{"compound": "Li3Sc4Ni4Zn3Sb7", "space_group": "Imm2", "system": "(100) surface, no spin", "method": "r²SCAN", "surface energy σ [J/m^2]": 0.72}
{"compound": "K7Th6F31", "space_group": "R3", "system": "(11-20) surface", "method": "r²SCAN", "surface energy σ [J/m^2]": 0.44}
{"compound": "Bi2Ti2O7", "space_group": "P31", "system": "(2-1-11) surface", "method": "r²SCAN", "surface energy σ [J/m^2]": 0.83}
{"compound": "orthorhombic Sn2ZrO6(100) slab", "space_group": "Cmmm", "method": "r²SCAN", "surface energy σ [J/m^2]": 1.29}
{"compound": "rhombohedral germanium selenide(11-20) slab", "space_group": "R3m", "method": "r²SCAN", "surface energy σ [J/m^2]": 0.28}
{"compound": "tetragonal TcTi3O(001) slab", "space_group": "P4/nmm", "method": "GGA-PBEsol", "surface energy σ [J/m^2]": 0.86}
{"compound": "orthorhombic Pt3CuBS5(150) slab", "space_group": "P2221", "method": "r²SCAN", "surface energy σ [J/m^2]": 0.86}
{"compound": "ZnBeTe2", "space_group": "I-42d", "system": "(102) surface", "method": "r2SCAN+rVV10", "surface energy σ [J/m^2]": 0.50}
{"compound": "monoclinic hafnium tungstate(100) slab", "space_group": "C2/c", "method": "r²SCAN", "surface energy σ [J/m^2]": 0.23}
{"compound": "tetragonal PbNiTi(101) slab", "space_group": "P-4m2", "system": "no spin", "method": "GGA-PBEsol", "surface energy σ [J/m^2]": 1.71}
{"compound": "cubic HfRu2Si(331) slab", "space_group": "Fm-3m", "method": "r²SCAN", "surface energy σ [J/m^2]": 2.71}
{"compound": "monoclinic K6Ta3Nb3O24B4(011) slab", "space_group": "Pm", "method": "r²SCAN", "surface energy σ [J/m^2]": 0.99}
{"compound": "wurtzite gallium phosphide(11-20) slab", "space_group": "P63mc", "method": "r²SCAN", "surface energy σ [J/m^2]": 0.80, "experiment": "GaP (F-43m): surface energy 2 J/m² (single crystal, (111) face, indentation bend fracture)"}
{"compound": "α-cadmium diphosphide(100) slab", "method": "r²SCAN", "surface energy σ [J/m^2]": 0.49}
{"compound": "Li3InP2", "space_group": "Cmce", "system": "(110) surface", "method": "r²SCAN", "surface energy σ [J/m^2]": 0.69}
{"compound": "triclinic RbSbTeSe(010) slab", "space_group": "P1", "method": "r2SCAN+rVV10", "surface energy σ [J/m^2]": 0.19}